Simulation summary

With r²SCAN, we obtain for Rh₄Zn₃Sn (P4/mmm) an intensity reflection coefficient at 450 nm of 51 %, an intensity reflection coefficient at 550 nm of 53 %, an intensity reflection coefficient at 633 nm of 51 % and an intensity reflection coefficient at 650 nm of 51 %. Calculations on Ru₂TiAl (P4/mmm) with r²SCAN yield an intensity reflection coefficient at 450 nm of 56 %, an intensity reflection coefficient at 550 nm of 52 %, an intensity reflection coefficient at 633 nm of 46 % and an intensity reflection coefficient at 650 nm of 46 %. With r²SCAN, we obtain for BaPt₃GeP (Cmcm) an intensity reflection coefficient at 450 nm of 47 %, an intensity reflection coefficient at 550 nm of 44 %, an intensity reflection coefficient at 633 nm of 48 % and an intensity reflection coefficient at 650 nm of 48 %. With r²SCAN, we obtain for Dy₆Ni₂Sn (Immm) an intensity reflection coefficient at 450 nm of 50 %, an intensity reflection coefficient at 550 nm of 51 %, an intensity reflection coefficient at 633 nm of 54 % and an intensity reflection coefficient at 650 nm of 55 %. Calculations on Au₃Sn₂Ge₂ (C2/m) with r²SCAN yield an intensity reflection coefficient at 450 nm of 72 %, an intensity reflection coefficient at 550 nm of 73 %, an intensity reflection coefficient at 633 nm of 74 % and an intensity reflection coefficient at 650 nm of 75 %. With r²SCAN, we obtain for Hf4NiGe (I422) an intensity reflection coefficient at 450 nm of 46 %, an intensity reflection coefficient at 550 nm of 48 %, an intensity reflection coefficient at 633 nm of 59 % and an intensity reflection coefficient at 650 nm of 60 %. With r²SCAN, we obtain for ZrTa2Ga (Cmcm) an intensity reflection coefficient at 450 nm of 46 %, an intensity reflection coefficient at 550 nm of 51 %, an intensity reflection coefficient at 633 nm of 52 % and an intensity reflection coefficient at 650 nm of 53 %. Calculations on Sc₂Pt₄AlSn (Amm2) with r²SCAN yield an intensity reflection coefficient at 450 nm of 45 %, an intensity reflection coefficient at 550 nm of 49 %, an intensity reflection coefficient at 633 nm of 53 % and an intensity reflection coefficient at 650 nm of 53 %. Calculations on Sr₂Pt₄Al₅ (Fmmm) with r²SCAN yield an intensity reflection coefficient at 450 nm of 54 %, an intensity reflection coefficient at 550 nm of 54 %, an intensity reflection coefficient at 633 nm of 56 % and an intensity reflection coefficient at 650 nm of 57 %. With r²SCAN, we obtain for CaPd4In3 (P4/mmm) an intensity reflection coefficient at 450 nm of 45 %, an intensity reflection coefficient at 550 nm of 52 %, an intensity reflection coefficient at 633 nm of 50 % and an intensity reflection coefficient at 650 nm of 51 %. With r²SCAN, we obtain for Ir₂PtZn₄ (Cmmm) an intensity reflection coefficient at 450 nm of 45 %, an intensity reflection coefficient at 550 nm of 52 %, an intensity reflection coefficient at 633 nm of 55 % and an intensity reflection coefficient at 650 nm of 56 %. Calculations on Zn₁₁In₃ (Immm) with r²SCAN yield an intensity reflection coefficient at 450 nm of 88 %, an intensity reflection coefficient at 550 nm of 87 %, an intensity reflection coefficient at 633 nm of 89 % and an intensity reflection coefficient at 650 nm of 89 %. Calculations on Sc4PdGa2Al (R-3m) with r²SCAN yield an intensity reflection coefficient at 450 nm of 46 %, an intensity reflection coefficient at 550 nm of 50 %, an intensity reflection coefficient at 633 nm of 51 % and an intensity reflection coefficient at 650 nm of 51 %. Calculations on CuAu2Zn3 (Cmmm) with r²SCAN yield an intensity reflection coefficient at 450 nm of 63 %, an intensity reflection coefficient at 550 nm of 72 %, an intensity reflection coefficient at 633 nm of 76 % and an intensity reflection coefficient at 650 nm of 77 %. With r²SCAN, we obtain for CaYAgIn (F-43m) an intensity reflection coefficient at 450 nm of 46 %, an intensity reflection coefficient at 550 nm of 43 %, an intensity reflection coefficient at 633 nm of 46 % and an intensity reflection coefficient at 650 nm of 45 %. Calculations on La₄AsSe₃ (Cmmm) with r2SCAN+rVV10 yield an intensity reflection coefficient at 450 nm of 20 %, an intensity reflection coefficient at 550 nm of 16 %, an intensity reflection coefficient at 633 nm of 9 % and an intensity reflection coefficient at 650 nm of 9 %. With r2SCAN+rVV10, we obtain for La₂AsSe (R-3m) an intensity reflection coefficient at 450 nm of 28 %, an intensity reflection coefficient at 550 nm of 25 %, an intensity reflection coefficient at 633 nm of 17 % and an intensity reflection coefficient at 650 nm of 15 %. Calculations on Zr₆InGa (P4/mmm) with r²SCAN yield an intensity reflection coefficient at 450 nm of 54 %, an intensity reflection coefficient at 550 nm of 57 %, an intensity reflection coefficient at 633 nm of 56 % and an intensity reflection coefficient at 650 nm of 56 %. With r²SCAN, we obtain for La₅Sc₂Mg (I4mm) an intensity reflection coefficient at 450 nm of 69 %, an intensity reflection coefficient at 550 nm of 69 %, an intensity reflection coefficient at 633 nm of 71 % and an intensity reflection coefficient at 650 nm of 71 %. With r2SCAN+rVV10, we obtain for CaRhBi2 (P4/nmm) an intensity reflection coefficient at 450 nm of 46 %, an intensity reflection coefficient at 550 nm of 65 %, an intensity reflection coefficient at 633 nm of 65 % and an intensity reflection coefficient at 650 nm of 64 %. Calculations on YSc₂Au₄Si₄ (Immm) with r²SCAN yield an intensity reflection coefficient at 450 nm of 47 %, an intensity reflection coefficient at 550 nm of 52 %, an intensity reflection coefficient at 633 nm of 51 % and an intensity reflection coefficient at 650 nm of 51 %. With r²SCAN, we obtain for PtZnIn (P-62m) an intensity reflection coefficient at 450 nm of 68 %, an intensity reflection coefficient at 550 nm of 75 %, an intensity reflection coefficient at 633 nm of 80 % and an intensity reflection coefficient at 650 nm of 80 %. With r²SCAN, we obtain for CeCuSi (P6₃/mmc) an intensity reflection coefficient at 450 nm of 37 %, an intensity reflection coefficient at 550 nm of 47 %, an intensity reflection coefficient at 633 nm of 49 % and an intensity reflection coefficient at 650 nm of 50 %. With r²SCAN, we obtain for Fe₂TiIn (P4/mmm) an intensity reflection coefficient at 450 nm of 46 %, an intensity reflection coefficient at 550 nm of 50 %, an intensity reflection coefficient at 633 nm of 56 % and an intensity reflection coefficient at 650 nm of 57 %. Calculations on K₂LiCdF₆ (Fm-3m) with r²SCAN yield an intensity reflection coefficient at 450 nm of 8 %, an intensity reflection coefficient at 550 nm of 7 %, an intensity reflection coefficient at 633 nm of 2 % and an intensity reflection coefficient at 650 nm of 1 %. With r²SCAN, we obtain for BaZn₄ (I4/mmm) an intensity reflection coefficient at 450 nm of 59 %, an intensity reflection coefficient at 550 nm of 67 %, an intensity reflection coefficient at 633 nm of 64 % and an intensity reflection coefficient at 650 nm of 64 %. With r²SCAN, we obtain for Ba₂PtAu (Fm-3m) an intensity reflection coefficient at 450 nm of 46 %, an intensity reflection coefficient at 550 nm of 44 %, an intensity reflection coefficient at 633 nm of 32 % and an intensity reflection coefficient at 650 nm of 31 %. Calculations on Co₂Pd (I4/mmm) with r²SCAN yield an intensity reflection coefficient at 450 nm of 63 %, an intensity reflection coefficient at 550 nm of 73 %, an intensity reflection coefficient at 633 nm of 75 % and an intensity reflection coefficient at 650 nm of 75 %. With r2SCAN+rVV10, we obtain for CuIn₂Se₄ (C2/m) an intensity reflection coefficient at 450 nm of 32 %, an intensity reflection coefficient at 550 nm of 28 %, an intensity reflection coefficient at 633 nm of 26 % and an intensity reflection coefficient at 650 nm of 26 %. Calculations on Hf₂CuAl (P4/mmm) with r²SCAN yield an intensity reflection coefficient at 450 nm of 51 %, an intensity reflection coefficient at 550 nm of 55 %, an intensity reflection coefficient at 633 nm of 61 % and an intensity reflection coefficient at 650 nm of 60 %. With r²SCAN, we obtain for ScZn₂In (Amm2) an intensity reflection coefficient at 450 nm of 54 %, an intensity reflection coefficient at 550 nm of 58 %, an intensity reflection coefficient at 633 nm of 60 % and an intensity reflection coefficient at 650 nm of 60 %. With r²SCAN, we obtain for Pt5Ge2 (C2/c) an intensity reflection coefficient at 450 nm of 53 %, an intensity reflection coefficient at 550 nm of 57 %, an intensity reflection coefficient at 633 nm of 61 % and an intensity reflection coefficient at 650 nm of 62 %.